DFT results

Within DD-r2SCAN, calcium replacing silicon in 4H-silicon carbide in P6<sub>3</sub>mc (k configuration on the Si sublattice, M(q = -1) = 1 μ_B, M(q = -2) = 0 μ_B) is found to have a (-1/-2) double acceptor level above the valence band of 1.74 eV and a (-1/-2) double acceptor level below the conduction band of 1.76 eV.
As on Si's site next to interstitial C in diamond cubic Si in Fd-3m (net spin 1 μB at charge 0 and 0 μB at charge -1) was studied in DD-r2SCAN (remark: it has rearranged away from the named sites), where its acceptor ionization energy (0/-1) equals 0.82 eV and its (0/-1) acceptor level below the conduction band equals 0.33 eV.
Within HSE06 hybrid DFT, copper replacing aluminum in rhombohedral LAO in R-3c (ground-state configuration in each charge state) (remark: not checked against measurements) is found to have a (-1/-2) double acceptor level above the valence band of 4.29 eV.
Within r2SCAN+rVV10, a vacancy of Se beside a vacancy of Se across the layer in free-standing monolayer GeSe (puckered) (remark: the same atoms are lower as another defect; such values missed their lab check) is found to have a (+1/0) donor level above the valence band of -0.01 eV, a donor ionization energy (+1/0) of 1.62 eV, a vacuum-aligned ε(+1/0) of -5.00 eV, an acceptor ionization energy (0/-1) of 1.28 eV, a (0/-1) acceptor level below the conduction band of 0.32 eV and a vacuum-aligned ε(0/-1) of -3.71 eV.
Within HSE06 hybrid DFT, sulfur replacing oxygen in α-aluminum oxide in R-3c (spin-polarized, total moment 1 μB at charge state +5 and 0 μB at charge state +4) (remark: it has rearranged away from the named sites; an unsure charge correction) is found to have a (+5/+4) transition level above the valence band of 1.02 eV and a (+5/+4) transition level below the conduction band of 7.10 eV.
Tin replacing hafnium in 1T-hafnium disulfide in P-3m1 was studied in HSE06 hybrid DFT, where its acceptor ionization energy (0/-1) equals 1.58 eV and its (0/-1) acceptor level below the conduction band equals 0.26 eV.
W on In's site next to Zn on Ga's site in InGaZnO4 in P2/m (with its cations ordered, in its lowest form at each charge) was studied in HSE06 hybrid DFT (remark: its two charges lie on unlike sites or axes; not checked against measurements), where its (+1/0) donor level above the valence band equals 2.94 eV, its pressure derivative of the (+1/0) level position above the valence-band maximum equals -22 meV/GPa and its pressure coefficient of the (+1/0) transition level relative to the conduction band, as depth below the CBM equals 45 meV/GPa.
Arsenic replacing fluorine in CaF<sub>2</sub> (calcium fluoride) in Fm-3m was studied in r2SCAN with HSE06 band edges (remark: the host's gap may be too narrow), where its (+2/+1) double donor level above the valence band equals 5.07 eV, its (+2/+1) double donor level below the conduction band equals 4.38 eV, its (+1/0) donor level above the valence band equals 5.48 eV, its donor ionization energy (+1/0) equals 3.96 eV, its acceptor ionization energy (0/-1) equals 5.98 eV and its (0/-1) acceptor level below the conduction band equals 3.47 eV.
substitutional defect Au_Se in an unsupported 2H-WSe<sub>2</sub> sheet one monolayer thick was studied in r2SCAN+rVV10 (remark: such values missed their lab check), where its (+1/0) donor level above the valence band equals 0.61 eV, its donor ionization energy (+1/0) equals 1.10 eV, its vacuum-aligned ε(+1/0) equals -4.74 eV, its acceptor ionization energy (0/-1) equals 1.54 eV, its (0/-1) acceptor level below the conduction band equals 0.16 eV and its vacuum-aligned ε(0/-1) equals -3.80 eV.
Rhodium at an interstitial site in beta-silicon nitride (spin-polarized, total moment 0 μB at charge state -1 and 1 μB at charge state -2) was studied in r2SCAN meta-GGA (remark: one charge is never the lowest (negative U); this method missed its lab check), where its (-1/-2) double acceptor level above the valence band equals 4.75 eV and its (-1/-2) double acceptor level below the conduction band equals 0.24 eV.
Nitrogen at an interstitial site in B4 zinc oxide (ground-state configuration in each charge state) was studied in HSE06 hybrid DFT (remark: not checked against measurements), where its (+1/0) donor level above the valence band equals 2.02 eV, its pressure derivative of the (+1/0) level position above the valence-band maximum equals -19 meV/GPa and its pressure coefficient of the (+1/0) transition level relative to the conduction band, as depth below the CBM equals 35 meV/GPa.
Within r2SCAN meta-GGA, tellurium replacing oxygen in monoclinic hafnia in P2<sub>1</sub>/c (on O bonded to 4 Hf at 2.20 Å on average, magnetization 1 μB per cell at charge +5 and 0 μB per cell at charge +4, not the lowest-energy form at charge +4) (remark: it has rearranged away from the named sites; one charge is never the lowest (negative U); an unsure charge correction; this method missed its lab check) is found to have a (+5/+4) transition level above the valence band of 0.54 eV and a (+5/+4) transition level below the conduction band of 4.05 eV.
Sn on Te's site in free-standing monolayer 2H-MoTe2 was studied in dielectric-dependent range-separated hybrid r2SCAN (remark: the defect holds the carrier little better than the perfect sheet does; a charge is only barely stable; such values missed their lab check), where its (-1/-2) double acceptor level above the valence band equals 1.82 eV, its (-1/-2) double acceptor level below the conduction band equals 0.09 eV and its vacuum-aligned ε(-1/-2) equals -3.58 eV.
an extra Mo atom in amorphous GeO2 (mean over cells' lowest sites) was studied in DD-PBE0 on r2SCAN geometries (remark: not checked against measurements; a learned potential made the glass; this method may prefer other sites), where its (+3/+2) triple donor level above the valence band equals 3.51 eV and its (+2/+1) double donor level above the valence band equals 4.00 eV.
Within HISS, Mn on Si's site in zinc-blende SiGe in F-43m (an ordered alloy, net spin 2 μB at charge +1 and 3 μB at charge 0) (remark: may be a broken-symmetry spin state; this method missed its lab check) is found to have a (+1/0) donor level above the valence band of 0.19 eV and a donor ionization energy (+1/0) of 1.16 eV.
Within HSE06 hybrid DFT, substitutional Mo on the Zr site in freestanding 1T-ZrSe<sub>2</sub> monolayer (remark: the defect holds the carrier little better than the perfect sheet does; such values missed their lab check) is found to have a (+2/+1) double donor level above the valence band of -0.43 eV, a (+2/+1) double donor level below the conduction band of 1.63 eV and a vacuum-aligned ε(+2/+1) of -6.61 eV.
Phosphorus replacing silicon in HfSiO<sub>4</sub> (hafnium silicate) in I4<sub>1</sub>/amd (ground-state configuration in each charge state) was studied in r2SCAN meta-GGA (remark: not checked against measurements), where its (+1/-1) transition level above the valence band equals 4.87 eV, its pressure derivative of the (+1/-1) level position above the valence-band maximum equals 21 meV/GPa and its pressure coefficient of the (+1/-1) transition level relative to the conduction band, as depth below the CBM equals 4 meV/GPa.
interstitial Zn in amorphous BN with sp²-hybridized bonding (ground-state site in each structural model, averaged over models) was studied in PBEsol on r2SCAN geometries (remark: not checked against measurements; the glass is a bond-switching model), where its (+2/0) transition level above the valence band equals 0.14 eV.
Within r2SCAN+rVV10 + SOC, Zn on Sn's site in free-standing monolayer SnS (puckered) (remark: such values missed their lab check) is found to have a (0/-2) transition level above the valence band of 1.95 eV, a (0/-2) transition level below the conduction band of -0.16 eV and a vacuum-aligned ε(0/-2) of -3.02 eV.
Within PBEsol on r2SCAN geometries, an extra Ru atom in amorphous Si3N4 (mean over cells' lowest sites) (remark: not checked against measurements; a learned potential made the glass; the guest binds to a flaw of the glass in some cells) is found to have a (+2/+1) double donor level above the valence band of 0.46 eV, a (+1/0) donor level above the valence band of 1.25 eV and an acceptor ionization energy (0/-1) of 1.58 eV.
Within r2SCAN with HSE06 band edges, antimony replacing lanthanum in hexagonal lanthana in P-3m1 (remark: r2SCAN misplaces the host's 4f levels; the host's gap may be too narrow) is found to have a (+2/0) transition level above the valence band of 2.38 eV and a (+2/0) transition level below the conduction band of 2.90 eV.
Se-site Cl in free-standing InSe single layer was studied in rev-vdW-DF2 (remark: a shallow level, mostly set by the cell's size; depends on the cell's size; such values missed their lab check), where its (+1/0) donor level above the valence band equals 1.09 eV, its donor ionization energy (+1/0) equals 0.37 eV and its vacuum-aligned ε(+1/0) equals -5.07 eV.
Within DD-r2SCAN, F on O's site next to F on O's site in α-quartz SiO2 in P3221 (in its lowest form at each charge) (remark: the pair may not be bound; its two charges lie on unlike sites or axes; not checked against measurements) is found to have a (0/-2) transition level above the valence band of 9.04 eV, a pressure derivative of the (0/-2) level position above the valence-band maximum of -42 meV/GPa and a pressure coefficient of the (0/-2) transition level relative to the conduction band, as depth below the CBM of 171 meV/GPa.
Arsenic at an interstitial site in zincblende aluminum phosphide in F-43m was studied in DD-RSH-CAM (remark: a lower state may be missing; a charge may not be stable; this method missed its lab check), where its (+1/0) donor level above the valence band equals 1.45 eV, its donor ionization energy (+1/0) equals 1.04 eV, its acceptor ionization energy (0/-1) equals 1.53 eV and its (0/-1) acceptor level below the conduction band equals 0.96 eV.